First-principles data

## +1.5% strained, functionalized Si surface made up of H-Si-Si-OH dimers
Quantum ESPRESSO (PBE, equivalent core) results
O 1s BE shift: -0.12 eV
Si 2p XPS shift of the left-hand atom: 0.10 eV

## O-bridged dimer of Br-terminated Si (left) and H-terminated Si(O) (right)
VASP (PBE, half hole) results
O 1s BE shift: -0.88 eV
Si 2p XPS shift of the left-hand atom: 1.62 eV

## HO–Si(NH)(O)–CH₂–Si–H dimer under +2% strain
Quantum ESPRESSO (PBE, equivalent core) results
O 1s BE shift: 0.56 eV
Si 2p XPS shift of the left-hand atom: 3.30 eV

## oxygen-bridged dimer of Si (left) and Si(NH) (right), each capped with fluorine, subjected to −1% strain
VASP (PBE, half hole) results
O 1s BE shift: -0.65 eV
Si 2p XPS shift of the left-hand atom: 1.99 eV